| Compound | Space group | Method | Plasma frequency [eV] | Root-mean-square Fermi velocity [×10⁵ m/s] | Product of resistivity and mean free path [×10⁻¹⁶ Ω m²] | Smallest intraband plasma frequency [eV] | max. plasma freq. [eV] | ρλ product along the best axis [×10⁻¹⁶ Ω m²] |
|---|---|---|---|---|---|---|---|---|
| Ag12In3Sn | P4/mmm, #123 | r²SCAN | 7.46 | 11.8 | 10.8 | 7.24 | 7.57 | 10.3 |